First-principles data

Compound	Symmetry	Method	Remark	Bulk modulus [GPa]	expt.
NiZnAs (nickel zinc arsenide)	P4/nmm	SevenNet-l3i5 (machine-learned potential)	-	96	-
B3 TiN	-	LDA	-	228	TiN (rock-salt, Fm-3m): bulk modulus 318 GPa
La2PdAl6 intermetallic	P-3m1	PBEsol	-	80	-
ordered Hg0.25Zn0.75Se0.25Te0.75	Amm2	PET-MAD-S 1.6 (machine-learned potential)	-	47	-
TaNb3	P4/nmm	PBEsol	-	188	-
NaHfZrN3 (sodium hafnium zirconium nitride)	C2/m	MACE-MPA-0 (machine-learned potential)	-	126	-
BeZnS2 (beryllium zinc sulfide)	Pmc2_1	PBEsol	-	87	-
CdPbAs2 (cadmium lead arsenide)	P-4m2	LDA	-	55	-
LaPd5P (lanthanum palladium phosphide)	P4/mmm	PBEsol	-	150	-
SrCaPt2Ga	Imm2	HSE06	-	73	-
CdGe2I6	C2/m	rVV10	-	20	-
ordered Sn0.25Ge0.375Si0.375	Amm2	GFN1-xTB (tight binding)	-	72	-
Co2Pt2IrAl	P4mm	HSE06	-	193	-
YRhCuSi2 (yttrium rhodium copper silicide)	I-4m2	HSE06	-	141	-
Mn3Co	Pm-3m	PET-OMAD-S (machine-learned potential)	-	282	-
NbSi4C5	I-4m2	PBEsol	-	212	-
Ti2Pb intermetallic	Cmcm	PET-MAD-S 1.6 (machine-learned potential)	doubtful: it relaxed to a cell whose proportions differ from the given one's by over 8%	93	-
In2CF2	P-3m1	PBEsol	-	114	-
In3Ga2AlSb6 (indium gallium aluminum antimonide)	C222	PBEsol	-	47	-
InAl2PAs2	Immm	PBEsol	-	88	-
HfZrRh2As2	P-4m2	PBEsol	-	165	-
SrAsPN4	Cc	PBEsol	-	99	-
CaPbTi2O6	Pmm2	PET-OMat-S (machine-learned potential)	-	68	-
Co4Al3Si	Im-3m	PBEsol	-	205	-
V3W5 intermetallic	Im-3m	PBEsol	-	281	-
Y3AlN (yttrium aluminum nitride)	Pm-3m	PET-OMAD-S (machine-learned potential)	-	88	-
ordered Ba2Si0.5Ge0.5O2Se2	Pm	PBEsol	-	43	-
ordered Hg0.4Zn0.6S0.4Te0.6	Imm2	PET-MAD-S 1.6 (machine-learned potential)	-	52	-
Sr2MnO3 (strontium manganese oxide)	Immm	rigid-ion Morse (force field)	doubtful: it relaxed to a cell whose proportions differ from the given one's by over 8%	76	-
WVN (tungsten vanadium nitride)	P2/m	PBEsol	-	315	-
CaLaRuCu	Amm2	PBEsol	-	58	-
TiSnS2Te2	P3m1	HSE06+D3(BJ)	-	42	-